Calculated properties

With LAK ΔSCF on r2SCAN geometries, we obtain for a Ga atom (neighbours O at 1.81, 1.81 and 1.85 Å; H at 1.65 Å; nearest metal In at 2.95 Å; 1.65 Å from the defect) at an O vacancy holding one H (charge -1; as H on metal; the missing O was bonded to 2 In and 1 Ga; nearest metals Ga at 1.9 Å, In at 2.0 Å, In at 3.1 Å, Zn at 3.1 Å and In at 3.8 Å) in low-density amorphous structure of InGaZnO4 at 4.75 grams per cubic centimetre (remark: not checked against measurements; a learned potential made the glass; it may ionize in a larger cell; metals trap two of the electrons, and in HSE06 such forms are almost never as stable as charge +1; without the cell's charged background, about 0.2 eV higher per unit of positive charge) a Ga 2p core-level binding energy shift relative to the Ga average in the defect-free film of 0.19 eV. With r2SCAN ΔSCF, we obtain for a tin-for-gallium substitution (Sn_Ga) in beta-Ga2O3 [No. 12] (charge +1, on the Ga site with 6 O at 1.94 to 2.07 Å, atom: Ga with 6 O at 1.92 to 2.13 Å, 3.1 Å from the defect) (remark: such values missed their lab check, which had only other elements) a ΔEB(Ga 2p) relative to the same site in the perfect lattice of 0.46 eV, a Ga 2p core-level shift with respect to the site-averaged pristine bulk value of 0.41 eV, a Ga 2p initial-state CLS vs. the equivalent site in defect-free bulk of 0.46 eV and a core-hole screening component of the gallium 2p XPS chemical shift vs. the same crystallographic site in the defect-free crystal of 0.00 eV.